Calculated properties

DD-PBE0 on HSE06 geometries predicts that a N interstitial in beta-silicon nitride (charge +2, spin 1/2, about Cs symmetry, nucleus: N with 3 Si at 1.67 to 1.73 Å, 3.67 Å from the atom with the most spin) has an isotropic hyperfine parameter A_iso of ¹⁴N of 3.90 MHz, an axial part b of the ¹⁴N hyperfine interaction (A∥ = a_iso + 2b) of 1.34 MHz, a C_Q(¹⁴N) of -2.15 MHz and a net spin within the atom's Voronoi cell of 0.022 electrons.
PBEsol on HSE06 geometries predicts that a substitutional Si impurity at the Al site in wurtzite aluminum nitride (P63mc, #186) (charge 0, spin 1/2, about Cs symmetry, nucleus: N with 1 Si at 1.81 Å and 3 Al at 1.90 to 1.92 Å, 1.81 Å from the atom with the most spin) (remark: this charge is never the stable one) has an isotropic hyperfine parameter A_iso of ¹⁴N of 39.8 MHz, an axial part b of the ¹⁴N hyperfine interaction (A∥ = a_iso + 2b) of 0.95 MHz, a C_Q(¹⁴N) of 1.04 MHz and a net spin within the atom's Voronoi cell of 0.046 electrons.
PBEsol on HSE06 geometries predicts that a Fe interstitial in α-gallium nitride (charge +1, spin 3/2, about C3v symmetry, nucleus: N with 4 Ga at 1.95 to 2.00 Å, 2.47 Å from the atom with the most spin, mean of 3 alike) has an isotropic hyperfine parameter A_iso of ¹⁴N of 6.31 MHz, an axial part b of the ¹⁴N hyperfine interaction (A∥ = a_iso + 2b) of 0.90 MHz, a C_Q(¹⁴N) of -0.36 MHz and a net spin within the atom's Voronoi cell of 0.040 electrons.
PBEsol on HSE06 geometries predicts that Al on Si's site next to interstitial H in Si2N2O (Cmc21) (charge -1, spin 1/2, about C1 symmetry, nucleus: N with 3 Si at 1.71 to 1.74 Å, 2.55 Å from the atom with the most spin) (remark: this charge is never the stable one) has an isotropic hyperfine parameter A_iso of ¹⁴N of 6.05 MHz, an axial part b of the ¹⁴N hyperfine interaction (A∥ = a_iso + 2b) of 2.06 MHz, a C_Q(¹⁴N) of -1.98 MHz and a net spin within the atom's Voronoi cell of 0.036 electrons.
HSE06 gives a H interstitial in cubic boron nitride (charge 0, spin 1/2, about C3v symmetry, nucleus: N with 4 B at 1.51 to 1.57 Å, 1.51 Å from the atom with the most spin, mean of 3 alike) an isotropic hyperfine parameter A_iso of ¹⁴N of -4.84 MHz, an axial part b of the ¹⁴N hyperfine interaction (A∥ = a_iso + 2b) of 1.46 MHz, a C_Q(¹⁴N) of 0.77 MHz, a η_EFG of 0.64, a net spin within the atom's Voronoi cell of 0.013 electrons and a net s-electron spin within the atom's projector augmented-wave sphere of -0.002 electrons.